Calculated properties

PET-OMAD-S (machine-learned potential) predicts that YPt2Ga2 (space group I4/mmm) (-4.5% biaxial strain in the (110) plane, other dimensions held) has a ΔE vs. the undeformed cell of 82.13 meV atom⁻¹ and an avg. in-plane stress (+ = tension) of -18.91 GPa.